First-principles data

compound & space group & theory & result \\
\hline
In$_{2}$ThCl$_{6}$ & No. 14 & r2SCAN+rVV10 & average Bader volume of In 30.2 Å3; average Bader volume of Th 19.8 Å3; average Bader volume of Cl 33.6 Å3 \\
La$_{2}$RhIn$_{8}$ & No. 123 & DFT-r2SCAN & average Bader volume of La 23.3 Å3; average Bader volume of Rh 22.1 Å3; average Bader volume of In 26.1 Å3 \\